Simulation summary

| formula | system | functional | remark | result |
|---|---|---|---|---|
| SiH<sub>4</sub> on (111)-oriented diamond with a single hydrogen atom bonded to every surface carbon | coverage 1.14 per nm², intact | r2SCAN+rVV10 | - | Q<sub>Bader</sub>(adsorbate), net 0.00 e; adsorption-induced change in vacuum level, ΔE<sub>vac</sub> -0.01 eV |
| Ru(EtCp)2 adsorbed on Ru(0001) precovered with 5.0 O per nm² | 1.59 nm² cell | rev-vdW-DF2 | - | adsorbate net charge from Bader charge analysis 0.17 e; adsorption-induced work function change -1.42 eV; ω<sub>max</sub> of the adsorbate (harmonic) 3157 cm^-1 |
| adsorbed cyclo[CH(SiH<sub>2</sub>)CHCHCHCH] on the Si-terminated TaSi<sub>2</sub>(10-12) surface | - | rev-vdW-DF2 | - | adsorbate net charge from Bader charge analysis -1.58 e; ΔΦ upon adsorption (1 adsorbate per 1.53 nm²) -0.50 eV; ω<sub>max</sub> of the adsorbate (harmonic) 3122 cm^-1 |
| Mo((CH3)3CN)2(CH3)Cl adsorbed on Mo(110) | - | rev-vdW-DF2 | a ligand is bound by another atom than usual | adsorbate net charge from Bader charge analysis -2.36 e; ΔΦ upon adsorption (1 adsorbate per 1.75 nm²) -1.20 eV; ω<sub>max</sub> of the adsorbate (harmonic) 3015 cm^-1 |
| Si<sub>2</sub>Cl<sub>6</sub> on clean Co(0001) | coverage 1.19 per nm², intact | r2SCAN+rVV10 | at best metastable, as a reacted form is lower in r2SCAN+rVV10 | Q<sub>Bader</sub>(adsorbate), net -0.08 e; work function change upon adsorption -0.66 eV; absolute net spin population of the adsorbate from Hirshfeld analysis 0.06 Bohr magnetons |
| CO<sub>2</sub> adsorbed on the CO-precovered (8.5 nm⁻²), Al/Ni-terminated NiAl(110) surface | 0.94 nm² cell | rev-vdW-DF2 | - | adsorbate net charge from Bader charge analysis -0.01 e; adsorption-induced work function change -0.02 eV; ω<sub>max</sub> of the adsorbate (harmonic) 2353 cm^-1 |
| CO<sub>2</sub>(ads) on Si<sub>0.5</sub>Ge<sub>0.5</sub>(100)-(2×1)-H, with two H per dimer, one on each atom | coverage 0.82 per nm², intact | r2SCAN+rVV10 | one random arrangement of the alloy | Q<sub>Bader</sub>(adsorbate), net -0.03 e; adsorption-induced change in vacuum level, ΔE<sub>vac</sub> 0.03 eV |
| acetic acid adsorbed on a free monolayer of WSe2 | coverage 0.66 per nm², intact | r2SCAN+rVV10 | - | Q<sub>Bader</sub>(adsorbate), net -0.02 e; adsorption-induced change in vacuum level, ΔE<sub>vac</sub> -0.11 eV |
| MeOH adsorbed on hydroxylated hexagonal La2O3(0001), with 10.0 OH per nm² | coverage 0.83 per nm², intact | r2SCAN+rVV10 | one of several forms of this termination; the surface is metastable, as it has a lower form; a bond of the surface opens | Q<sub>Bader</sub>(adsorbate), net -0.05 e; adsorption-induced change in vacuum level, ΔE<sub>vac</sub> 0.06 eV |
| SiH4 adsorbed on fluorinated α-Al2O3(1-102), with 8.2 terminal F and 8.2 bridging F per nm² | coverage 0.82 per nm², intact | r2SCAN+rVV10 | the surface is metastable, as it has a lower form | Q<sub>Bader</sub>(adsorbate), net 0.03 e; adsorption-induced change in vacuum level, ΔE<sub>vac</sub> -0.11 eV |
| HI adsorbed on bare TiN(100) | coverage 0.86 per nm², intact | r2SCAN+rVV10 | the program warned about an electronic state; at best metastable, as a reacted form is lower in r2SCAN+rVV10 | Q<sub>Bader</sub>(adsorbate), net -0.04 e; work function change upon adsorption -0.12 eV |
| CH<sub>2</sub>C(NH)NH<sub>2</sub> on the mixed nickel/silicon-terminated NiSi (111) surface | - | rev-vdW-DF2 | - | adsorbate net charge from Bader charge analysis -0.71 e; ΔΦ upon adsorption (1 adsorbate per 1.16 nm²) -0.98 eV; ω<sub>max</sub> of the adsorbate (harmonic) 3529 cm^-1 |
| adsorbed SiClOH on silicon-terminated MoSi<sub>2</sub>(10-11) (hexagonal polymorph) | - | rev-vdW-DF2 | - | adsorbate net charge from Bader charge analysis -0.50 e; ΔΦ upon adsorption (1 adsorbate per 1.07 nm²) -0.19 eV; ω<sub>max</sub> of the adsorbate (harmonic) 3500 cm^-1 |
| SF<sub>6</sub> on clean Rh(111) | coverage 1.01 per nm², intact | r2SCAN+rVV10 | at best metastable, as a reacted form is lower in r2SCAN+rVV10 | Q<sub>Bader</sub>(adsorbate), net -0.06 e; work function change upon adsorption -0.20 eV |
| Mo(NH)Br<sub>2</sub>/β-Mo<sub>2</sub>N(001) (mixed Mo/N termination) | - | rev-vdW-DF2 | some starts fell apart, so it may be short-lived | adsorbate net charge from Bader charge analysis -0.86 e; ΔΦ upon adsorption (1 adsorbate per 1.08 nm²) 0.02 eV; ω<sub>max</sub> of the adsorbate (harmonic) 3346 cm^-1 |
| MeSO3H adsorbed on hydroxylated monoclinic ZrO2(-111), with 4.5 bridging OH per nm² | coverage 0.75 per nm², intact | r2SCAN+rVV10 | at best metastable, as a reacted form is lower in r2SCAN+rVV10; a bond of the surface opens | Q<sub>Bader</sub>(adsorbate), net -0.05 e; adsorption-induced change in vacuum level, ΔE<sub>vac</sub> 0.23 eV |
| CHOH adsorbed on Al-terminated Al3Ta(110) | - | rev-vdW-DF2 | - | adsorbate net charge from Bader charge analysis -1.48 e; ΔΦ upon adsorption (1 adsorbate per 1.4 nm²) -0.11 eV; ω<sub>max</sub> of the adsorbate (harmonic) 3464 cm^-1 |
| Si<sub>2</sub>H<sub>6</sub> on a Si(100)-(2×1) slab whose dimers each hold one OH and one H, with all OH on the same side of the row | coverage 0.85 per nm², intact | r2SCAN+rVV10 | at best metastable, as a reacted form is lower in r2SCAN+rVV10; some Bader basins are ill defined | Q<sub>Bader</sub>(adsorbate), net -0.01 e |
| H<sub>2</sub> on EtCp-precovered Ir(111) (1.2 EtCp/nm²) | 1.61 nm² cell | rev-vdW-DF2 | - | adsorbate net charge from Bader charge analysis -0.01 e; adsorption-induced work function change 0.00 eV; ω<sub>max</sub> of the adsorbate (harmonic) 4219 cm^-1 |
| AlMeCl2 adsorbed on amorphous SiO2 with 4.1 OH per nm² | coverage 0.69 per nm², intact | r2SCAN+rVV10 | one small patch, and a learned potential made the glass; the surface is metastable, as it has a lower form | Q<sub>Bader</sub>(adsorbate), net 0.06 e; adsorption-induced change in vacuum level, ΔE<sub>vac</sub> 0.47 eV |
| BF3 adsorbed on amorphous HfO2 with 6.7 OH per nm² | coverage 0.84 per nm², intact | r2SCAN+rVV10 | one small patch, and a learned potential made the glass; a bond of the surface opens | Q<sub>Bader</sub>(adsorbate), net -0.06 e; adsorption-induced change in vacuum level, ΔE<sub>vac</sub> 0.45 eV |
| RhH(PF<sub>3</sub>)<sub>2</sub> on the mixed aluminum/rhodium-terminated RhAl (110) surface | - | rev-vdW-DF2 | - | adsorbate net charge from Bader charge analysis -0.85 e; ΔΦ upon adsorption (1 adsorbate per 1.01 nm²) 0.24 eV; ω<sub>max</sub> of the adsorbate (harmonic) 1334 cm^-1 |
| hexafluorobutadiene adsorbed on bare rutile SnO2(110) | coverage 0.78 per nm², intact | r2SCAN+rVV10 | electrons probably enter the slab's conduction band, so it's sensitive to the cell and method; a lower structure may have been missed | Q<sub>Bader</sub>(adsorbate), net 1.06 e; adsorption-induced change in vacuum level, ΔE<sub>vac</sub> -0.83 eV |
| CH<sub>3</sub>CHCH on the mixed cobalt/silicon-terminated CoSi (100) surface | - | rev-vdW-DF2 | - | adsorbate net charge from Bader charge analysis -0.80 e; ΔΦ upon adsorption (1 adsorbate per 1.17 nm²) -0.25 eV; ω<sub>max</sub> of the adsorbate (harmonic) 3016 cm^-1 |
| HI adsorbed on Si-terminated CoSi<sub>2</sub>(111) precovered with 7.2 I per nm² | 1.12 nm² cell | rev-vdW-DF2 | - | adsorbate net charge from Bader charge analysis -0.07 e; adsorption-induced work function change 0.10 eV; ω<sub>max</sub> of the adsorbate (harmonic) 1804 cm^-1 |
| CH<sub>2</sub>C* on Si-terminated C54-TiSi<sub>2</sub>(111) | - | rev-vdW-DF2 | - | adsorbate net charge from Bader charge analysis -1.65 e; ΔΦ upon adsorption (1 adsorbate per 1.36 nm²) -0.15 eV; ω<sub>max</sub> of the adsorbate (harmonic) 3079 cm^-1 |
| Hf(NEt2)4 adsorbed on amorphous Si3N4 with 4.3 NH2 and 4.3 NH per nm² | coverage 0.43 per nm², intact | r2SCAN+rVV10 | one small patch, and a learned potential made the glass; the surface is metastable, as it has a lower form | Q<sub>Bader</sub>(adsorbate), net 0.00 e; adsorption-induced change in vacuum level, ΔE<sub>vac</sub> 0.07 eV |
| Al(N(CH3)2)3F adsorbed on Al/Ir-terminated IrAl(110) | - | rev-vdW-DF2 | - | adsorbate net charge from Bader charge analysis -0.77 e; ΔΦ upon adsorption (1 adsorbate per 1.79 nm²) -0.57 eV; ω<sub>max</sub> of the adsorbate (harmonic) 3057 cm^-1 |
| Si(OEt)4 adsorbed on bare anatase TiO2(101) | coverage 0.52 per nm², intact | r2SCAN+rVV10 | at best metastable, as a reacted form is lower in r2SCAN+rVV10 | Q<sub>Bader</sub>(adsorbate), net 0.09 e; adsorption-induced change in vacuum level, ΔE<sub>vac</sub> -0.63 eV |
| HfCp(NMe2)3 adsorbed on a free monolayer of MoS2 | coverage 0.72 per nm², intact | r2SCAN+rVV10 | - | Q<sub>Bader</sub>(adsorbate), net 0.04 e; adsorption-induced change in vacuum level, ΔE<sub>vac</sub> -0.23 eV |